First-principles data

According to revTPSS, Ti8Al2BiSb (space group P-1) (remark: doubtful: it includes the strain energy of another functional's geometry) has an energy of formation of -0.3 eV/atom. According to HSE06, Ca3Mg (space group Pm-3m) (remark: doubtful: it includes the strain energy of another functional's geometry) has an energy of formation of 0.0 eV/atom. According to PET-OMat-S (machine-learned potential), BaSrGe (space group F-43m) has an energy of formation of -0.5 eV/atom. At the MS2 level, ZrRu3B (space group Pm-3m) shows an energy of formation of -0.4 eV/atom. At the PBEsol level, ZrTaAlC (space group P63mc) shows an energy of formation of -0.7 eV/atom. At the mBEEF level, Na2BaSiSe4 (space group I-42m) shows an energy of formation of -1.3 eV/atom. At the r2SCAN level, ordered ZnSe0.75Te0.25 (space group Pmm2) shows an energy of formation of -0.8 eV/atom. According to r2SCAN, ordered ZnS0.8Te0.2 (space group I-4) has an energy of formation of -0.9 eV/atom. At the PET-OMat-S (machine-learned potential) level, ordered In0.75Ga0.25P (space group R-3m) shows an energy of formation of 0.0 eV/atom. According to r2SCAN, Sr2PdO4 (space group Cmmm) has an energy of formation of -2.0 eV/atom. At the r2SCAN level, Ga8N5P3 (space group P3m1) shows an energy of formation of -0.4 eV/atom. At the HSE06 level, Ru4PdSi5 (space group P4/mmm) shows an energy of formation of -0.7 eV/atom. At the r2SCAN level, Ba3NiO4 (space group I4/mmm) shows an energy of formation of -2.3 eV/atom. At the PBEsol level, In2Ga2AlAs5 (space group R3m) shows an energy of formation of -0.3 eV/atom. At the LDA level, MgGeAs2 (space group Pna21) shows an energy of formation of -0.2 eV/atom. At the r2SCAN level, BaSO4 (space group I41/amd) shows an energy of formation of -2.4 eV/atom. Experimentally, BaSO4 (Pnma) has a formation enthalpy of -1473.2 kJ/mol, or -2.5448 eV/atom (298 K). According to rev-vdW-DF2, V4Si3GeS4 (space group I-42m) (remark: doubtful: it includes the strain energy of another functional's geometry) has an energy of formation of -0.6 eV/atom. At the r2SCAN level, InB6P7 (space group Imm2) shows an energy of formation of -0.3 eV/atom. According to rev-vdW-DF2, Sc2AlGa (space group P4/mmm) has an energy of formation of -0.5 eV/atom. At the HSE06 level, AgAu2Al (space group Cm) (remark: doubtful: it includes the strain energy of another functional's geometry) shows an energy of formation of -0.2 eV/atom. At the r2SCAN level, NaInTe2 (space group I-42d) shows an energy of formation of -0.8 eV/atom. At the HSE06 level, Ta2WMoP4 (space group P3m1) (remark: doubtful: it includes the strain energy of another functional's geometry) shows an energy of formation of -0.8 eV/atom. At the MS-B86bl level, LaNb2Ru3 (space group P4/mmm) (remark: doubtful: it includes the strain energy of another functional's geometry) shows an energy of formation of -0.2 eV/atom. According to SevenNet-0 (machine-learned potential), TaNb3 (space group P4/nmm) has an energy of formation of 0.0 eV/atom.